Simulation summary

Task: estimate the r2SCAN+rVV10 result for the etch step (*C)2(*CH)CH + HCl(g) → (*C)2CHCl + *CH2 (HCl breaking the C-C dimer bond) on mono-H-terminated diamond(100)-(2×1) with one H per dimer atom (1.01 nm² surface cell) (remark: the saddle covers only a later part of the step; charges from the smooth valence density).
Answer: atoms-in-molecules charge on the reacting chlorine atom in the transition structure -0.63 e and atoms-in-molecules charge on the reacting hydrogen atom in the transition structure 0.07 e

Q: What does r2SCAN+rVV10 give for the reaction HCl(g) → Cl* + H* (dissociative adsorption; Cl goes to the In adatom and H to the In rest atom) at an adatom and the nearest rest atom (bare In and bare In) on clean InN(0001)-(2×2) with In adatoms (1.30 nm² surface cell)?
A: The Bader atomic charge Q(Cl) of the reacting atom in the transition-state structure is -0.46 e and the Bader atomic charge Q(H) of the reacting atom in the transition-state structure is 0.18 e.